compound & space group & method & result & observed \\
\hline
cubic SrF2 & - & DFT (PBE) & wavenumber of the lowest-lying optical phonon at the Brillouin zone centre (negative if imaginary) 195.3 cm^-1; mean clamped-ion dielectric constant 2.215 & electronic permittivity 2.07 (fluorite) \\
ErFeNiSi2 & I-4m2 & MACE-MPA-0 (machine-learned potential) & average volume per atom 14.8 Å³/atom & - \\